{"compound": "sodium platinum rhodium oxide NaPtRhO4", "space_group": "Imma, #74", "method": "r2SCAN", "volume per atom [Å³/atom]": 12}
{"compound": "copper tungsten oxide Cu6WO12", "space_group": "R-3, #148", "method": "r2SCAN", "volume per atom [Å³/atom]": 11}